Computed values

PET-OMAD-S (machine-learned potential) predicts that InAuSb2 [P3m1] has an E_f of 0.1 eV atom⁻¹.